Computed values

Calculations on Cs2TiF6 (110) [Fm-3m, no. 225] (12.7 Å film) with HSE06 hybrid DFT yield a computed VBM–CBM gap of 7.13 eV.
Calculations on MnPt2Zn8 (010) [Immm, no. 71] (3.5 Å film) with DFT (PBEsol) (remark: not the ground state; doubtful) yield a spin polarization P close to the Fermi level of -32.05 %.